DFT results

Within r2SCAN+rVV10, a single W adatom on the Ta(110) surface is found to have a d_min(adatom–Ta) at the saddle point of the lowest-energy hopping path of 2.43 angstrom, a height h at the TS of the most favorable hop, above the top atom of the clean surface of 1.81 angstrom, a q_Bader(TS), lowest-barrier hop of -0.57 e and a magnitude of the adatom's Hirshfeld spin moment at the transition state of the lowest-barrier hop of 0.43 μ_B.